Formula; Symmetry; Case; Method; Remark; Result
Pca2_1 Hf0.5Zr0.5O2 (001) slab in vacuum (6 cation layers); -; polar axis c, Hf and Zr in alternate planes, with 2 × (OH⁻ added on the positive face and H⁺ added on the negative face) per 26 Å² cell, faces named by its polarization as cut; r²SCAN+rVV10; "not checked against measurements; the film left that phase as it relaxed, and what it became depends on the search; rough, as the bare film leaves this phase"; H2O adsorption energy per pair of charges placed on the faces, relative to the clean slab (negative if exothermic) -2.184 eV
C1 Mo2; #60; ζ-Fe2N-type structure, axes a < c < b, in shear on (100) along [001], other stresses relaxed; r2SCAN; -; "length of the most stretched Mo–C bond at 0% shear strain 2.097 Å; length of the most stretched Mo–C bond at 1.4% shear strain 2.105 Å; length of the most stretched Mo–C bond at 3.5% shear strain 2.118 Å; length of the most stretched Mo–C bond at 7% shear strain 2.139 Å; length of the most stretched Mo–C bond at 10.5% shear strain 2.161 Å; length of the most stretched Mo–C bond at 14% shear strain 2.184 Å"
amorphous In-Ga-Zn-O (In:Ga:Zn = 5:1:3); -; "O atom (bonded to 3 In and 1 Zn; 2.24 Å from the defect) at interstitial H (charge -1; as H on metal; nearest metals In at 1.8 Å, In at 2.0 Å, Zn at 2.5 Å, Zn at 2.7 Å and In at 2.9 Å)"; r2SCAN; "such values missed their lab check; a learned potential made the glass; usually not the lowest form at this charge"; "nuclear quadrupole coupling constant C_Q of ¹⁷O 1.39 MHz; asymmetry parameter of the nuclear quadrupole interaction 0.71"
amorphous In-Ga-Zn-O (In:Ga:Zn = 1:1:4); -; O atom (bonded to 1 In, 1 Ga and 2 Zn at 1.90 to 2.17 Å), defect-free, quenched sample 6; LAK on r²SCAN geometries; "such values missed their lab check; a learned potential made the glass"; nuclear quadrupole coupling constant C_Q of ¹⁷O 3.43 MHz
bare Ta(110) surface; -; "Hf atom (in C6H18HfN3; bonded to 3 N, and to Ta of the surface) of the adsorbed product of the step Hf(NMe2)4 → Hf(NMe2)3* + NMe2*, coverage 0.81 per nm²"; r²SCAN+rVV10; the product may have lower forms; "shortest Hf–N bond length 2.03 Å; largest bonded Hf–N distance 2.16 Å; adsorbate–surface Hf–Ta bond length 2.85 Å; height relative to the topmost heavy atom of the surface before adsorption 2.6 Å"
α-cristobalite SiO2(101) with 4.9 single silanols per nm²; -; band of the O-H stretch of hydrogen-bonded OH bonded to Si and Ta (one mode per cell) at the reacting site before the step Ta-O-H* + HfCl4 → Ta-O-HfCl3* + HCl (earlier: TaCl5 binds at O-H and loses Cl as HCl, then H2O replaces the grafted group's Cl with OH, releasing HCl (four times)), 1.6 nm² cell; PBEsol; such values missed their lab check in r2SCAN+rVV10; vibrational frequency in the harmonic approximation 3301 cm⁻¹
Ga2O3 in the amorphous phase; -; "Ga atom (bonded to 4 O; 3.12 Å from the defect) at interstitial H (charge +1; as a hydroxyl; nearest metals Ga at 2.5 Å, Ga at 2.5 Å, Ga at 2.7 Å, Ga at 2.9 Å and Ga at 3.1 Å)"; HSE06 on r²SCAN geometries; "such values missed their lab check; a learned potential made the glass"; ⁷¹Ga quadrupolar coupling constant C_Q -17.2 MHz
pristine Pt(111) surface; -; reaction H2O → OH* + H* (dissociative adsorption), 1.07 nm² cell; transition-state theory on RPBE//r²SCAN+rVV10; "r2SCAN+rVV10 missed its lab check on barriers; its electronic state is in doubt"; "base-10 logarithm of the per-site rate (s⁻¹, per free site) of barrier crossing from the gas at 1 Torr and 100 °C -10.5; base-10 logarithm of the per-site rate (s⁻¹, per free site) of barrier crossing from the gas at 1 Torr and 200 °C -7.8; base-10 logarithm of the per-site rate (s⁻¹, per free site) of barrier crossing from the gas at 1 Torr and 300 °C -6.0; base-10 logarithm of the per-site rate (s⁻¹, per free site) of barrier crossing from the gas at 1 Torr and 400 °C -4.7"